PBEsol gives the (10-10) facet of ScHf5 intermetallic in No. 189 (19.1 Å thick film) a vacuum work function of 3.3 eV.
PBE gives NbCu3Se3S in No. 160 a static dielectric constant κ of 7.
PBE gives Cd3SSeTe in No. 44 an a-axis length of 4.431 angstrom, a unit-cell parameter b of 4.432 angstrom and a length of lattice vector c of 18.65 angstrom.
PBEsol gives a slab model of the (001) surface of MgMnGe (magnesium manganese germanide) (thickness ≈ 13 Å, Cd substituted for the outermost Mg) a largest on-site spin moment of 2.090 Bohr magnetons.
PET-OMat-S (machine-learned potential) predicts that As substituting for S (next to 2 Mo and 1 Sn) in SnMoS4 in Pmmn (1 in 16) (remark: doubtful: it includes the strain energy of another functional's geometry) has a substitution energy E_sub of 0.9 eV.
PBE gives RuNiCu intermetallic in No. 107 an a-axis length of 2.587 angstrom, a length of lattice vector c of 11.07 angstrom, a mass per unit volume of 10.01 g/cm3, an average nearest-neighbor distance ⟨dNN⟩ of 2.546 angstrom and a shortest interatomic distance of 2.535 angstrom.
PBEsol gives a neutral nickel vacancy in TiNiSi4 (titanium nickel silicide) in No. 166 (24-atom supercell, elemental reference states) a defect formation enthalpy ΔHf of 2.2 eV.
LDA predicts that a neutral Cd vacancy in cubic RbCdF3 in Pm-3m (40-atom cell, from the pure elements) (remark: doubtful: it includes the strain energy of another functional's geometry) has a defect formation enthalpy ΔHf of 7.0 eV.
PBEsol predicts that RuPt intermetallic in No. 123 has a ρλ along the c-axis of 3.417 10⁻¹⁶ Ω m².
r2SCAN+D4 gives selenium at the sulfur position (site 2 of 3) in Sb2STe2 in No. 156 (on 1 of 9 sublattice sites) a theoretical HOMO-LUMO gap of 0.000 eV.
PBEsol predicts that a hafnium titanate(010) slab in No. 18 (5.1 Å thick film) has a surface energy per unit area of 1.2 J m⁻².
PBE predicts that a Sr2H3I(11-20) slab in No. 164 (4.2 Å thick film) has an ionisation energy of 4.6 eV.